We ran PET-MAD-S 1.6 (machine-learned potential) on AuBiPF (P3m1, #156) (remark: doubtful: it includes the strain energy of another functional's geometry) and found that its formation energy is -0.50 eV per atom.

When HfZr3Mo2N6 (P-3m1) is calculated with DFT-PBE, the formation energy is -1.01 eV per atom.